Computed values

GGA-PBEsol gives Ag self-diffusion along the Σ11 (113)[1-10] symmetric tilt grain boundary in fcc Ag (remark: the same calculation in r2SCAN missed its lab check; may depend on the cell's width) a silver self-interstitial migration barrier, [33$\bar{2}$] direction of 0.49 eV.